Computed values

Compound, Space group, Functional, Remark, Total magnetic moment per atom [μB/atom]
LiMg24Ni7O32, P4/mmm, r2SCAN meta-GGA, -, 0.02
Co5Pt7, Cm, r2SCAN meta-GGA, -, 1.05
LaSnO, P4/nmm, DFT (PBEsol), -, 0.00
BaLaMgRuO6, R3, r2SCAN meta-GGA, -, 0.00
CaGa5, P6/mmm, r²SCAN+rVV10, -, 0.00
wurtzite-stannite Cu2HgGeS4, Pmn21, HSE06 hybrid DFT, -, 0.00
Rb2Fe2TiMo6O24, P-1, r²SCAN+U, -, 0.00
ErWN2, Pnma, r2SCAN meta-GGA, 4f moments left out, 0.00
WFe3Al2, Cmmm, r2SCAN meta-GGA, -, 0.00
La2AlCrO6, P21/c, r2SCAN meta-GGA, -, 0.00
elpasolite Cs2NaYCl6, -, r²SCAN+rVV10, -, 0.00
Cu8Mg4Ge4AsTe15, Cm, HSEsol, -, 0.00
double perovskite Sr2YRuO6, -, r2SCAN meta-GGA, -, 0.00
ZnAu2O4, I41/amd, DFT (PBEsol), -, 0.00
M-fergusonite SmNbO4, -, r²SCAN+rVV10, 4f moments left out, 0.00
La2SnAs, Cmcm, r²SCAN+rVV10, -, 0.00